DFT results

Cu3 Rh1 in Cmme, at a pressure of 4 GPa by BLYP → volume per atom 13.1 Å^3/atom
Mo1 Se1 Te1, free-standing 2D crystal by hybrid DFT (HSE06) → calculated E_gap 1.91 eV
Co2 Ta1 in Fd-3m by SevenNet-0 (machine-learned potential) → E_f -0.25 eV atom⁻¹
NbSi4C4Sn in Imm2 by DFT-PBE → ρ 4.613 g/cc, mean nearest-neighbor separation 2.027 angstrom, length of lattice vector a 3.093 angstrom, unit-cell edge length b 18.43 angstrom, c-axis lattice parameter 4.699 angstrom, mean distance d_avg of the 2 nearest atoms from the Nb site 2.706 angstrom